Calculated properties

Task: estimate the rev-vdW-DF2 result for outward C diffusion at the N-terminated (10-11) surface of ε-TaN (from the preferred subsurface site in the top 2.15 Å to the preferred adsorption site, at 1.2 C atoms per nm²) (remark: not checked against measurements; a host atom moved far off its site; metastable, as a structure with a displaced host atom lies lower; rough, as the saddle is mainly a motion of other atoms).
Answer: zero-point correction to the barrier -0.02 eV and rate prefactor (300 °C) 8e+12 s⁻¹